Computed values

α-gallium arsenate (P3121), -1.5% equibiaxial strain in (11-20) | PBE | average electron effective mass 0.44 m₀
GeSi11 (Cm) | GLLB-SC (remark: doubtful) | average electron effective mass 0.28 m₀